- amorphous SiO2 surface with an OH density of 4.1 nm⁻², reaction O-H* + MoO2Cl2 → O-MoO2Cl* + HCl at a full inhibitor layer of benzotriazole (bound by benzotriazole + OH* → C6H4N3* + H2O; 2.1 per nm²), simulation cell cross-section 1.45 nm²: rev-vdW-DF2//r2SCAN+rVV10 (remark: not checked against measurements; one patch of a glass that a learned potential made; the slab has a lower form) transition-state level, with the zero of energy at the separated reactants 0.39 eV, ΔE‡ (from the adsorbed state) 1.31 eV, reaction energy before product desorption, relative to the separated reactants 0.03 eV, overall reaction energy, separated reactants to separated products 0.41 eV